Within r²SCAN, lattice diffusion of O in fcc Ag (remark: this method missed its lab check) is found to have an energy difference between substitutional O and the most stable state of O there of 0.38 eV and a ΔE(O_i) relative to the most stable O state there of 0.00 eV. Within r²SCAN, O diffusion along the Σ7 (21-30)[0001] symmetric tilt grain boundary in hcp Ru (remark: this method missed its lab check) is found to have an energy difference between substitutional O and the most stable state of O there of 0.40 eV and a ΔE(O_i) relative to the most stable O state there of 0.00 eV.